Computed values

Mn2FeGeN (space group #123), (100) facet by r2SCAN -> γ_surf 1.21 J m-2
Th5Rh2 (space group C2/c), (010) surface by r2SCAN -> γ_surf 1.19 J m-2
intermetallic InSn2Bi (space group #122), (101) facet by r²SCAN+rVV10 -> γ_surf 0.58 J m-2
strontium gallium oxide (SrGa4O7) (space group #15), (001) facet by r²SCAN+rVV10 -> γ_surf 1.28 J m-2
intermetallic MnCo2Ga4 (space group #166), (01-18) facet by r2SCAN -> γ_surf 1.53 J m-2
Fe3Pd2 (space group I4/mmm), (105) surface by r2SCAN -> γ_surf 1.84 J m-2
strontium copper germanide (SrCu2Ge2) (space group #139), (102) facet by r2SCAN -> γ_surf 0.94 J m-2
LiCaSb (space group Pnma), (210) surface by r2SCAN -> γ_surf 0.67 J m-2